Relaxed structures from a DFT study of the ligand transfer F* + Zn(C2H5)2 → C2H5* + ZnF(C2H5), which hands C2H5 to a top Al atom (originally bonded to 2 O and 2 F) on fluorinated α-Al2O3(0001), with 10.2 F per nm²

They can include metastable forms and reference structures, such as a clean host or a free molecule. Learned potentials proposed many of the starting structures, and made any amorphous part.

A slab (Al56C4F28H10O70Zn), relaxed in r2SCAN+rVV10 with the first 42 atoms held:
169
Lattice="12.5758 0 0 -6.2879 10.891 0 0 0 27.5" pbc="T T F"
F 8.126 1.446 6.001
F 3.639 3.002 6.001
F -0.848 4.56 6
F 7.23 6.113 6.001
F 2.74 7.672 6
F -1.755 9.225 6
F 6.331 10.783 6
Al 0.031 0.167 7.603
Al 8.114 1.724 7.604
Al 3.624 3.28 7.603
Al -0.867 4.836 7.604
Al 7.217 6.391 7.604
Al 2.726 7.947 7.604
Al -1.766 9.503 7.603
F 8.436 0.029 8.319
F 3.944 1.584 8.319
F -0.547 3.14 8.318
F 7.538 4.697 8.318
F 3.046 6.253 8.318
F -1.445 7.808 8.318
F 6.639 9.364 8.318
O 11.106 0.622 8.385
O 1.325 1.072 8.357
O 6.614 2.178 8.385
O 9.409 2.628 8.357
O 2.123 3.734 8.385
O 4.918 4.184 8.357
O -2.368 5.29 8.385
O 0.427 5.74 8.357
O 5.716 6.846 8.385
O -4.065 7.295 8.357
O 1.225 8.402 8.385
O 4.02 8.852 8.357
O -3.267 9.957 8.384
O -0.472 10.407 8.357
Al 5.508 1.033 9.221
Al 1.017 2.589 9.221
Al 9.102 4.145 9.221
Al 4.61 5.701 9.221
Al 0.118 7.257 9.221
Al -4.372 8.813 9.221
Al 3.712 10.369 9.221
Al 2.665 0.471 9.54
Al 10.747 2.028 9.541
Al 6.257 3.583 9.544
Al 1.763 5.137 9.545
Al -2.728 6.692 9.544
Al 5.358 8.248 9.539
Al 0.864 9.804 9.543
O 4.29 0.112 10.468
O 6.814 0.527 10.488
O 9.61 0.898 10.466
O -0.202 1.666 10.468
O 2.322 2.083 10.489
O 5.12 2.456 10.469
O 7.882 3.22 10.466
O 10.409 3.633 10.487
O 0.626 4.011 10.471
O 3.391 4.777 10.471
O 5.914 5.196 10.487
O 8.713 5.566 10.466
O -1.099 6.334 10.469
O 1.423 6.747 10.49
O 4.221 7.124 10.469
O 6.98 7.894 10.459
O -3.065 8.309 10.48
O -0.27 8.678 10.471
O 2.492 9.442 10.47
O 5.014 9.86 10.487
O -4.762 10.239 10.464
Al 0.014 0.011 11.285
Al 8.101 1.568 11.29
Al 3.611 3.123 11.298
Al -0.89 4.679 11.304
Al 7.205 6.238 11.3
Al 2.709 7.783 11.292
Al -1.783 9.343 11.295
Al 5.376 1.032 11.822
Al 0.887 2.589 11.818
Al 8.966 4.146 11.831
Al 4.488 5.693 11.822
Al -0.027 7.25 11.83
Al -4.502 8.812 11.81
Al 3.578 10.363 11.813
O 8.352 0.129 12.647
O 11.155 0.509 12.622
O 6.661 2.072 12.635
O 9.184 2.481 12.648
O 2.171 3.624 12.637
O 7.451 4.802 12.641
O -2.308 5.175 12.62
O 5.766 6.734 12.635
O 8.282 7.175 12.618
O 1.271 8.291 12.638
O 6.56 9.477 12.643
O -3.22 9.855 12.621
O -0.694 10.264 12.645
O 1.105 0.934 12.654
O 3.864 1.699 12.652
O -0.62 3.247 12.661
O 4.699 4.042 12.658
O 0.208 5.594 12.658
O 2.972 6.361 12.655
O -1.536 7.913 12.663
O 3.797 8.71 12.661
Al 2.736 0.57 13.579
Al 10.811 2.128 13.565
Al 6.343 3.686 13.607
Al 1.83 5.234 13.575
Al -2.699 6.775 13.621
Al 5.44 8.336 13.563
Al 0.921 9.903 13.574
Al 12.471 -0.001 13.87
Al 7.951 1.561 13.881
Al 3.491 3.118 13.892
Al -1.042 4.675 13.904
Al 7.106 6.222 13.903
Al 2.581 7.776 13.886
Al -1.918 9.342 13.882
O 6.867 0.409 14.741
F 9.55 0.968 14.738
O 2.369 1.982 14.748
O 5.971 5.092 14.743
F 8.673 5.785 14.668
O 1.479 6.639 14.741
O 5.081 9.745 14.735
O -2.216 10.864 14.747
O -0.437 1.496 14.765
F 5.047 2.574 14.81
O 7.679 3.059 14.795
O 10.463 3.514 14.752
F 0.547 4.116 14.831
O 3.169 4.63 14.769
O -1.308 6.194 14.772
F 4.142 7.234 14.822
O 6.76 7.75 14.759
O -3.015 8.227 14.75
F -0.341 8.798 14.806
O 2.27 9.285 14.786
F -4.839 10.35 14.8
Al 3.574 10.214 15.439
Al 0.851 2.425 15.484
Al 4.468 5.541 15.504
Al -0.024 7.105 15.504
Al -4.523 8.647 15.514
Al 5.363 0.848 15.573
Al 9.023 3.677 15.78
F 9.338 2.304 16.864
F 8.821 4.812 16.964
F 0.704 2.585 17.115
F 4.43 5.766 17.123
F -0.002 7.392 17.115
F -4.581 8.973 17.116
F 3.627 10.577 17.076
C 5.275 1.026 17.493
H 4.428 1.681 17.737
H 4.983 0.045 17.891
H 6.828 2.521 17.891
H 7.381 0.852 18.023
C 6.536 1.52 18.216
Zn 10.298 1.471 18.257
H 6.394 1.561 19.298
H 0.281 2.645 19.619
H 11.824 0.336 19.791
C 11.22 1.238 19.917
C -0.5 2.428 20.347
H -1.093 3.335 20.474
H 10.452 1.007 20.66
H -0.016 2.218 21.304

A slab (Al56C2F27H5O70), relaxed in r2SCAN+rVV10 with the first 42 atoms held:
160
Lattice="12.5758 0 0 -6.2879 10.891 0 0 0 27.5" pbc="T T F"
F 8.126 1.446 6.001
F 3.639 3.002 6.001
F -0.848 4.56 6
F 7.23 6.113 6.001
F 2.74 7.672 6
F -1.755 9.225 6
F 6.331 10.783 6
Al 0.031 0.167 7.603
Al 8.114 1.724 7.604
Al 3.624 3.28 7.603
Al -0.867 4.836 7.604
Al 7.217 6.391 7.604
Al 2.726 7.947 7.604
Al -1.766 9.503 7.603
F 8.436 0.029 8.319
F 3.944 1.584 8.319
F -0.547 3.14 8.318
F 7.538 4.697 8.318
F 3.046 6.253 8.318
F -1.445 7.808 8.318
F 6.639 9.364 8.318
O 11.106 0.622 8.385
O 1.325 1.072 8.357
O 6.614 2.178 8.385
O 9.409 2.628 8.357
O 2.123 3.734 8.385
O 4.918 4.184 8.357
O -2.368 5.29 8.385
O 0.427 5.74 8.357
O 5.716 6.846 8.385
O -4.065 7.295 8.357
O 1.225 8.402 8.385
O 4.02 8.852 8.357
O -3.267 9.957 8.384
O -0.472 10.407 8.357
Al 5.508 1.033 9.221
Al 1.017 2.589 9.221
Al 9.102 4.145 9.221
Al 4.61 5.701 9.221
Al 0.118 7.257 9.221
Al -4.372 8.813 9.221
Al 3.712 10.369 9.221
Al 2.663 0.47 9.542
Al 10.747 2.026 9.542
Al 6.255 3.581 9.543
Al 1.764 5.137 9.542
Al -2.727 6.693 9.543
Al 5.357 8.249 9.542
Al 0.866 9.805 9.542
O 4.288 0.11 10.466
O 6.814 0.525 10.486
O 9.61 0.9 10.467
O -0.203 1.666 10.468
O 2.321 2.082 10.487
O 5.118 2.456 10.466
O 7.882 3.222 10.467
O 10.406 3.638 10.487
O 0.627 4.012 10.467
O 3.39 4.779 10.467
O 5.915 5.194 10.488
O 8.712 5.568 10.468
O -1.101 6.333 10.468
O 1.424 6.749 10.489
O 4.22 7.124 10.468
O 6.984 7.889 10.469
O -3.068 8.305 10.488
O -0.271 8.678 10.466
O 2.493 9.444 10.468
O 5.017 9.861 10.489
O -4.763 10.235 10.466
Al 0.016 0.01 11.295
Al 8.098 1.566 11.295
Al 3.608 3.122 11.296
Al -0.884 4.677 11.295
Al 7.201 6.233 11.296
Al 2.709 7.789 11.296
Al -1.781 9.346 11.295
Al 5.375 1.03 11.823
Al 0.886 2.586 11.821
Al 8.966 4.141 11.822
Al 4.478 5.698 11.82
Al -0.014 7.254 11.82
Al -4.505 8.81 11.82
Al 3.579 10.365 11.82
O 8.358 0.139 12.649
O 11.153 0.514 12.629
O 3.862 1.698 12.645
O 6.663 2.071 12.623
O 9.186 2.486 12.649
O 2.169 3.627 12.629
O 4.693 4.046 12.646
O -2.323 5.182 12.63
O 5.762 6.74 12.631
O 1.272 8.294 12.63
O -3.22 9.849 12.627
O -0.695 10.263 12.643
O 1.103 0.929 12.65
O -0.627 3.251 12.652
O 7.455 4.805 12.654
O 0.203 5.597 12.65
O 2.967 6.364 12.654
O 8.288 7.153 12.651
O -1.524 7.919 12.651
O 3.798 8.709 12.652
O 6.56 9.474 12.653
Al 2.736 0.572 13.582
Al 10.81 2.126 13.578
Al 6.311 3.675 13.587
Al 1.83 5.236 13.578
Al -2.66 6.796 13.577
Al 5.424 8.351 13.58
Al 0.93 9.908 13.578
Al 12.46 0.008 13.888
Al 7.958 1.56 13.889
Al 3.481 3.115 13.891
Al -1.016 4.674 13.889
Al 7.069 6.228 13.89
Al 2.577 7.785 13.891
Al -1.912 9.348 13.889
O 6.857 0.417 14.727
O 2.365 1.979 14.733
O 10.452 3.533 14.736
O 5.962 5.092 14.737
O 1.468 6.644 14.736
O -3.019 8.201 14.732
O 5.062 9.758 14.737
F 9.533 1.016 14.799
O -0.425 1.522 14.762
F 5.047 2.585 14.779
O 7.66 3.076 14.762
F 0.548 4.126 14.807
O 3.166 4.633 14.762
F 8.634 5.679 14.81
O -1.323 6.188 14.763
F 4.141 7.233 14.817
O 6.764 7.745 14.765
F -0.348 8.792 14.802
O 2.272 9.299 14.764
F -4.842 10.349 14.808
O -2.216 10.862 14.756
Al 0.866 2.431 15.512
Al 8.95 3.984 15.512
Al 4.459 5.536 15.514
Al -0.034 7.101 15.511
Al -4.518 8.656 15.511
Al 3.559 10.217 15.51
Al 5.369 0.851 15.59
F 0.84 2.694 17.12
F 8.915 4.231 17.123
F 4.449 5.754 17.129
F -0.06 7.383 17.116
F -4.514 8.93 17.118
F 3.524 10.508 17.113
C 5.315 1.192 17.479
H 3.76 2.75 17.457
H 3.137 1.128 17.737
H 6.143 1.859 17.747
C 3.977 1.794 17.945
H 5.513 0.263 18.025
H 3.974 1.988 19.018
